DFT results

With r²SCAN+SOC, we obtain for cubic WNb3O8 (space group Pm-3m) an average DOS within approximately ±0.4 eV of the Fermi level of 1.081 states/eV per atom.
With rev-vdW-DF2, we obtain for ZrV2N3 (space group P4/nmm) (on the lattice of ZrTi2N3) an average DOS within approximately ±0.4 eV of the Fermi level of 0.768 states/eV per atom.
With DFT (r2SCAN), we obtain for hexagonal Ga3AlAg6Ca2 (space group P-6m2) an average DOS within approximately ±0.4 eV of the Fermi level of 0.367 states/eV per atom.
Calculations on monoclinic Sn5Ge4Pb3 (space group Cm) with N12 yield an average DOS within approximately ±0.4 eV of the Fermi level of 0.229 states/eV per atom.
Calculations on orthorhombic Ru4CaSrP4 (space group Cmmm) with DFT (LDA) yield an average DOS within approximately ±0.4 eV of the Fermi level of 0.310 states/eV per atom, a G_H of 82.94 GPa, a Young's modulus (Voigt–Reuss–Hill average) of 198.3 GPa, a maximum zone-centre vibrational frequency of the computational cell of 422.2 cm-1, a Poisson's ratio ν_H in the Hill approximation of 0.196 and a longitudinal sound velocity v_l (polycrystalline) of 5.688 km/s.
With hybrid DFT (HSE06), we obtain for rhombohedral Cd7S5SeTe (space group R3m) an average DOS within approximately ±0.4 eV of the Fermi level of 0.074 states/eV per atom.
With hybrid DFT (HSE06), we obtain for Zn2CdGe3As6 (space group C2) an average DOS within approximately ±0.4 eV of the Fermi level of 0.049 states/eV per atom and an energy of mixing ΔE_mix (reference states: ZnGeAs2 and CdGeAs2, both in space group P-4m2) of 6.155 meV per atom.
With N12, we obtain for rhombohedral HfSi6C2Ge5 (space group R3m) an average DOS within approximately ±0.4 eV of the Fermi level of 0.141 states/eV per atom.
With DFT (r2SCAN), we obtain for tetragonal NiCoZr4 (space group I422) an average DOS within approximately ±0.4 eV of the Fermi level of 1.126 states/eV per atom, a maximum zone-centre vibrational frequency of the computational cell of 203.4 cm-1 and an energy of mixing ΔE_mix (reference states: Zr2Co and Zr2Ni, both in space group I4/mcm) of 7.005 meV per atom.
Calculations on InAuCu2Sn8 (space group I4/mmm) with WC yield an average DOS within approximately ±0.4 eV of the Fermi level of 0.446 states/eV per atom.
Calculations on tetragonal Sn4CoFe (space group I422) with hybrid DFT (HSE06) yield an average DOS within approximately ±0.4 eV of the Fermi level of 0.328 states/eV per atom, a spin polarisation near the Fermi level of 5.25 % and a maximum local spin moment of 2.952 μB.
Calculations on rhombohedral Pt3STe5 (space group R3) with SCAN+rVV10 yield an average DOS within approximately ±0.4 eV of the Fermi level of 0.341 states/eV per atom.
Calculations on Rh4As4Te3S (space group Cm) (on the lattice of Rh4As4Se3S) with vdW-DF-cx yield an average DOS within approximately ±0.4 eV of the Fermi level of 0.128 states/eV per atom.
Calculations on monoclinic Pd3Pt6ScY2 (space group C2/m) (+1.5% biaxial (010) strain at constant perpendicular cell length) with SOGGA11 yield an average DOS within approximately ±0.4 eV of the Fermi level of 0.717 states/eV per atom, a ΔE vs. the undeformed cell of 7.748 meV per atom and a mean in-plane stress σ_∥ (positive = tensile) of 5.106 GPa.
With DFT (LDA), we obtain for Ta4Ni3 (space group P6/mmm) an average DOS within approximately ±0.4 eV of the Fermi level of 0.906 states/eV per atom.
With DFT-PBEsol, we obtain for Mg4Zn3CdIn4 (space group P-43m) an average DOS within approximately ±0.4 eV of the Fermi level of 0.350 states/eV per atom, a maximum zone-centre vibrational frequency of the computational cell of 218.0 cm-1 and an energy of mixing ΔE_mix (reference states: MgZnIn and MgCdIn, both in space group F-43m) of 1.710 meV per atom.
Calculations on tetragonal ZnTi (space group P4/mmm) with DFT (LDA) yield an average DOS within approximately ±0.4 eV of the Fermi level of 1.063 states/eV per atom and a maximum local spin moment of 0.000 μB.
With DFT (LDA), we obtain for trigonal MoTiW2Te8 (space group P3m1) an average DOS within approximately ±0.4 eV of the Fermi level of 0.266 states/eV per atom.
With r²SCAN+SOC, we obtain for trigonal Sn3Cd3Se5Te (space group P3m1) (fixed Cd3Zn3Se5Te cell) an average DOS within approximately ±0.4 eV of the Fermi level of 0.297 states/eV per atom.
With DFT-PBEsol, we obtain for Heusler GaRu2Nb an average DOS within approximately ±0.4 eV of the Fermi level of 0.124 states/eV per atom.
With optPBE-vdW, we obtain for monoclinic WNb3Ta2 (space group Cm) an average DOS within approximately ±0.4 eV of the Fermi level of 1.217 states/eV per atom and an energy of mixing ΔE_mix (reference states: Ta5W and Nb5W, both in space group C2/m) of 5.423 meV per atom.
Calculations on triclinic PbSnC2Si8 (space group P1) with AM05 yield an average DOS within approximately ±0.4 eV of the Fermi level of 0.157 states/eV per atom.
With hybrid DFT (HSE06), we obtain for SrFe2PAs (space group I4mm) an average DOS within approximately ±0.4 eV of the Fermi level of 0.301 states/eV per atom.
With DFT-PBEsol, we obtain for cubic WV (space group Fd-3m) (SL with (m, n) = (2, 2)) an average DOS within approximately ±0.4 eV of the Fermi level of 0.924 states/eV per atom, a Drude ħω_p (rms average over x, y and z) of 7.375 eV and an orientationally averaged ρλ figure of merit of 5.770 10⁻¹⁶ Ω m².
With DFT-PBEsol, we obtain for rhombohedral AlRuBi2O6 (space group R-3) an average DOS within approximately ±0.4 eV of the Fermi level of 0.398 states/eV per atom, a spin polarisation near the Fermi level of -56.21 %, a G_H of 59.22 GPa, a Young's modulus (Voigt–Reuss–Hill average) of 158.1 GPa, a C11 of 274.4 GPa and a C12 of 192.5 GPa.
Calculations on omega-Nb (space group P6/mmm) with DFT (r2SCAN) yield an average DOS within approximately ±0.4 eV of the Fermi level of 0.966 states/eV per atom and a maximum zone-centre vibrational frequency of the computational cell of 251.2 cm-1.
Calculations on orthorhombic PtNiCoFe (space group Pmmm) with HSE12s yield an average DOS within approximately ±0.4 eV of the Fermi level of 0.272 states/eV per atom, a spin polarisation near the Fermi level of -31.16 % and a maximum local spin moment of 3.652 μB.
Calculations on trigonal Sn4S3Se3Te2 (space group P3m1) with rVV10 yield an average DOS within approximately ±0.4 eV of the Fermi level of 0.305 states/eV per atom, a G_H of 13.26 GPa, a Young's modulus (Voigt–Reuss–Hill average) of 35.24 GPa, a C11 of 73.59 GPa, a C12 of 40.21 GPa and a C13 of 21.49 GPa.
With r²SCAN+SOC, we obtain for orthorhombic Sn8AuAg (space group C222) an average DOS within approximately ±0.4 eV of the Fermi level of 0.421 states/eV per atom.
Calculations on Ca4TeSI2 (space group P2/m) with hybrid DFT (HSE06) yield an average DOS within approximately ±0.4 eV of the Fermi level of 0.418 states/eV per atom.
Calculations on trigonal Al8LaZn3 (space group P3m1) (fixed Mg3LaAl8 cell) with DFT-PBEsol yield an average DOS within approximately ±0.4 eV of the Fermi level of 0.466 states/eV per atom.
With hybrid DFT (HSE06), we obtain for monoclinic Y10PN (space group P2/m) an average DOS within approximately ±0.4 eV of the Fermi level of 0.967 states/eV per atom, a maximum zone-centre vibrational frequency of the computational cell of 391.4 cm-1 and an energy of mixing ΔE_mix (reference states: Y5N and Y5P, both in space group R-3m) of 21.49 meV per atom.